When the reaction O-Hf(NEtMe)3* + OH → O-Hf(NEtMe)2(OH)* + NEtMe (ligand's substitution by a radical; following O-H* + Hf(NEtMe)4 → O-Hf(NEtMe)3* + HNEtMe; the grafted Hf is bonded to one O and one OH of the surface) on alpha-cristobalite SiO₂ (101) surface, single silanol coverage 4.9 /nm² (1.63 nm² supercell) is calculated with r2SCAN+rVV10, the new Hf-O bond length in the product is 2.01 Å.
When the reaction O-H* + HfCp(OMe)3 → O-Hf(C5H5)(OMe)2* + MeOH (HfCp(OMe)3 = (cyclopentadienyl)trimethoxohafnium) on non-crystalline HfO₂ with 6.7 surface OH groups per square nanometer (surface cell area 1.19 nm²) is calculated with r2SCAN+rVV10 (remark: includes a surface proton's move; one patch of a glass that a learned potential made), the newly formed Hf-O bond length in the product is 2.01 Å.